Computed values

unsupported (101) nanosheet comprising 6 cationic layers of t-HfO2 (P42/nmc), indexed on a 3.6 × 3.6 × 5.2 Å cell, bare, doped with 1 Y for Hf and 1 interstitial H per 45 Å² cell, dopants in the second cation layer
functional: one-shot HSE06 on r2SCAN+rVV10 orbitals and geometries
remark: the same calculation in r2SCAN+rVV10 missed its lab check; the doped film is only metastable; the doped film is only metastable with the dopants in the middle
segregation energy from the film's middle (negative if favorable): -0.729 eV per Y

unsupported (101) nanosheet comprising 6 cationic layers of t-Hf0.5Zr0.5O2 (P42/nmc), indexed on a 3.6 × 3.6 × 5.2 Å cell, Hf and Zr in alternate planes, bare, doped with 2 Y for Hf and 1 O vacancy per 45 Å² cell, dopants in the second cation layer
functional: r2SCAN+rVV10
remark: this method missed its lab check; the doped film is only metastable with the dopants in the middle
segregation energy from the film's middle (negative if favorable): -0.509 eV per Y

free-standing α-Al2O3 in the corundum structure (R-3c, (0001) slab, thickness = 7 cation layers), indexed on a 4.8 × 4.8 × 13.0 Å cell, 2×2 cell, bare, doped with 1 Y for Al per 78 Å² cell, dopants in the second cation layer
functional: r2SCAN+rVV10
remark: this method missed its lab check
segregation energy from the film's middle (negative if favorable): -0.142 eV per Y